{"compound": "gamma-zirconium monohydride", "space_group": "P42/mmc, no. 131", "system": "ε_biax = +1.6% in the (001) plane, all other strains zero", "method": "DFT (PBEsol)", "calculated VBM–CBM gap [eV]": 0.0}